Computed values

1. β-Si3N4(0001) (Cl: 6.0 nm⁻², NH: 6.0 nm⁻²), etch step (*N)2(*NH)SiCl + H2O(g) → (*N)2(*NH)Si(OH) + HCl(g) (H2O replacing Cl), 1.50 nm² supercell: transition-state theory on r2SCAN+rVV10 (remark: this method missed its lab check on barriers) log10 of the rate of crossing the barrier in s⁻¹ (from the gas at 1 Torr, per free site, 25 °C) -18.4, log10 of the rate of crossing the barrier in s⁻¹ (from the gas at 1 Torr, per free site, 250 °C) -9.8, log10 of the rate of crossing the barrier in s⁻¹ (from the gas at 1 Torr, per free site, 600 °C) -5.1, log10 of the rate constant of crossing the barrier in s⁻¹ (from the adsorbed state, 25 °C) -12.3
2. HfCp(NMe2)3 adsorbed on amorphous SiO2 with 4.1 F per nm², molecular adsorption, coverage 0.69 nm⁻²: r2SCAN+rVV10 (remark: one small patch, and a learned potential made the glass; the surface is metastable, as it has a lower form) net Bader charge on the adsorbate 0.08 e, vacuum level shift on adsorption -0.97 eV
3. solution-phase equilibrium [Zn(C2H7O7P2)(H2O)4]⁺ ⇄ [Zn(C2H6O7P2)(H2O)4] + H⁺ (solvent: water), ligand, in any protonation state: 1-hydroxyethane-1,1-diphosphonate: ωB97M-V/SMD//B3LYP-D4 with 12 explicit outer waters (remark: this method missed its lab check; the method's mean absolute error on like measurements is 1.6 log units) pKa at 25 °C 2.3, standard Gibbs energy of reaction at 25 °C 13.4 kJ/mol
4. Hf(N(CH3)2)2Cp adsorbed on Si-terminated HfSi(210) (axes b < c < a): optB88-vdW//rev-vdW-DF2 (remark: the same calculation in rev-vdW-DF2 missed its lab check) formation energy (against Hf(s), CH4(g), NH3(g) and H2(g)) 4.68 eV
5. bimolecular gas-phase abstraction step CH3 + MoOCl3 → CH3Cl + MoOCl2: transition-state theory with Eckart tunneling on PW6B95-D3(BJ)//ωB97X-D3(BJ) (remark: not checked against measurements) log10 of the rate constant in cm³ molecule⁻¹ s⁻¹ (100 °C, high-pressure limit) -15.7, log10 of the rate constant in cm³ molecule⁻¹ s⁻¹ (200 °C, high-pressure limit) -15.1, log10 of the rate constant in cm³ molecule⁻¹ s⁻¹ (300 °C, high-pressure limit) -14.8, log10 of the rate constant in cm³ molecule⁻¹ s⁻¹ (400 °C, high-pressure limit) -14.5
6. hydroxylated monoclinic HfO2(-111), with 2.3 terminal OH and 2.3 bridging OH per nm², surface O atom (bonded to 3 Hf, and to Hf of the adsorbate; 1.2 Å below the adsorbate-free surface's top heavy atom) beside reacted HfCl4 (split into Cl3Hf (on Hf and O) and Cl (on Hf)), coverage 0.76 per nm²: r2SCAN on r2SCAN+rVV10 geometries (remark: other products may be lower) Bader charge of O (ground state) -1.36 e, Bader charge of O (with the core hole, counting its charge) -0.84 e
7. conversion of Si(CH3)3(OSi(OH)3) and H2O into Si(OH)(CH3)3 and Si(OH)4 in water, undissociated solutes at 1 mol L⁻¹ in pure water, no explicit solvent molecules: DLPNO-CCSD(T)/CBS//B3LYP-D4 plus ωB97M-V/SMD solvation (remark: checked against only a few measurements) Gibbs energy of reaction at 25 °C 6.8 kJ/mol
8. atomic Al adsorbed on Al-terminated θ-CuAl2(001) precovered with 8.2 N per nm², 1.46 nm² surface supercell: optB88-vdW//rev-vdW-DF2 (remark: the same calculation in rev-vdW-DF2 missed its lab check on clean surfaces; the surface itself rearranges; the layer rearranges into a higher form than its reference, and a lower one may exist; an adsorbed atom has sunk below the surface; the search may have missed a lower arrangement of the layer; may include a further rebuilding of the surface) formation energy (against Al(s)) -0.28 eV, change in adsorption energy from the clean surface (positive if weaker) -0.29 eV